Task: estimate the PBEsol+DMFT result for Co$_{2}$PtSiGe in Amm2, #38.
Answer: largest screened d-shell local moment in the paramagnetic phase 0.446 μ_B, maximum instantaneous local moment of a d shell 1.454 μ_B and quasiparticle mass enhancement 1.754

Task: estimate the PBEsol+DMFT result for Sn$_{2}$VS$_{3}$Te$_{3}$ in P3m1, #156.
Answer: largest screened d-shell local moment in the paramagnetic phase 1.660 μ_B, maximum instantaneous local moment of a d shell 2.311 μ_B and quasiparticle mass enhancement 2.479

Task: estimate the PBEsol+DMFT result for KPdF$_{6}$ in R$\bar{3}$m, #166 (under uniaxial strain of -3.6% in the [1$\bar{1}$00] direction, other dimensions fixed).
Answer: largest screened d-shell local moment in the paramagnetic phase 0.735 μ_B and maximum instantaneous local moment of a d shell 1.387 μ_B

Q: What does PBEsol+DMFT give for PdNi$_{2}$Sn in P4/mmm, #123?
A: The largest screened d-shell local moment in the paramagnetic phase is 0.117 μ_B, the maximum instantaneous local moment of a d shell is 0.984 μ_B and the quasiparticle mass enhancement is 1.614.

Q: What does PBEsol+DMFT give for Co2Pt2PdNi in P4mm (+1.5% biaxial strain in the (001) plane)?
A: The largest screened d-shell local moment in the paramagnetic phase is 1.654 μ_B, the maximum instantaneous local moment of a d shell is 1.916 μ_B and the quasiparticle mass enhancement is 3.635.

Task: estimate the PBEsol+DMFT result for nickel carbide (Ni$_{3}$C) in P6$_{3}$22, #182.
Answer: largest screened d-shell local moment in the paramagnetic phase 0.070 μ_B, maximum instantaneous local moment of a d shell 1.055 μ_B and quasiparticle mass enhancement 1.373

Task: estimate the PBEsol+DMFT result for SbNiCl$_{6}$ in R$\bar{3}$, #148 (at 3 GPa).
Answer: largest screened d-shell local moment in the paramagnetic phase 1.734 μ_B and maximum instantaneous local moment of a d shell 1.839 μ_B

Task: estimate the PBEsol+DMFT result for Mn$_{4}$CoPdNi$_{2}$ in Cmmm, #65 (at 10 GPa).
Answer: largest screened d-shell local moment in the paramagnetic phase 1.230 μ_B, maximum instantaneous local moment of a d shell 2.372 μ_B and quasiparticle mass enhancement 2.260